Br1 Cl3 K1 Rb1 Tl2 (Pm) by DFT (LDA) -> alloy formation enthalpy from the P2/m parent compounds RbKTl2Cl4 and RbKTl2Br4 1.451 meV atom⁻¹